optB88-vdW gives orthorhombic cadmium diphosphide (under biaxial strain of +1% in the (100) plane) a hole effective mass (harmonic mean over directions) of 0.555 m_e. r2SCAN gives orthorhombic Hg1 Se1 Te1 Zn1 (Pmn2_1, No. 31) (under uniaxial strain of +1% in the [100] direction) a strain energy Es of 0.389 meV per atom and a σ_uniaxial (tensile > 0) of 0.467 GPa. SevenNet-0 (machine-learned potential) gives monoclinic Cd1 Pb1 Se3 Sn1 (P2_1/m, No. 11) a volume per atom of 31.2 A^3/atom. HSEsol predicts that trigonal Ge2 Pt2 Ru5 Si2 (P3m1, No. 156) has a DOS within ~0.4 eV of EF of 0.448 states/eV per atom.